Computed values

[DFT-PBEsol] rhombohedral PdTe(11-20) surface (R3m), film 22.1 angstroms in thickness: E_vac − EF = 4.80 eV
[TM] orthorhombic InS2Se2Ta2(100) surface (Imm2), film 5.1 angstroms in thickness (remark: doubtful): E_vac − EF = 4.37 eV
[DFT-HSE06] ordered Zr0.5Ti0.5Pd, (110)-oriented slab, around 13 Å in thickness, indices relative to the ordered structure's axes, outermost Pd exchanged for Pt: E_vac − EF = 3.88 eV
[WC] Ta2TiW8, (001)-oriented slab, thickness t ≈ 14 Å (ordered-cell indices): E_vac − EF = 3.45 eV
[MS-PBEl] monoclinic Ca2GaPd6(001) surface (C2/m), film 11.7 angstroms in thickness: E_vac − EF = 4.70 eV
[optB88-vdW] tetragonal BIr4Mg2Sc2(101) surface (I4/mmm), film 14.0 angstroms in thickness: E_vac − EF = 4.29 eV
[DFT-r2SCAN] InTe4Y5, (001)-oriented slab, thickness t ≈ 9 Å (ordered-cell indices): E_vac − EF = 3.14 eV
[DFT-HSE06] Sc2TiB6 (P6/mmm), (10-10) surface, 9.3 Å film (remark: doubtful): E_vac − EF = 3.71 eV
[DFT-r2SCAN] tetragonal Hf2Ru(110) surface (P4/mmm), film 4.5 angstroms in thickness: E_vac − EF = 3.89 eV
[WC] hexagonal CuNiTa(11-20) surface (P-6m2), film 10.3 angstroms in thickness: E_vac − EF = 4.63 eV
[DFT-r2SCAN] HfAuIn (I4/mmm), (110) surface, 4.8 Å film: E_vac − EF = 4.24 eV
[DFT-PBEsol] VMo2 (I4/mmm), (001) surface, 13.8 Å film: E_vac − EF = 4.10 eV
[DFT (LDA)] AuPb3 (I-42m), (101) surface, 8.0 Å film: E_vac − EF = 4.10 eV
[DFT-HSE06] MgRhIn2 (Cmcm), (001) surface, 16.8 Å film: E_vac − EF = 3.85 eV
[EV93] L12 GaPu3(111) surface, film 10.3 angstroms in thickness (remark: not the ground state): E_vac − EF = 2.67 eV
[DFT-PBEsol] hexagonal AlGaN2Ti4(11-20) surface (P-6m2), film 5.9 angstroms in thickness: E_vac − EF = 3.33 eV